DFT results

When LiGdF4 (gadolinium lithium fluoride) in Cmcm, no. 63 is calculated with PBE+U, the maximum local spin moment is 6.840 Bohr magnetons.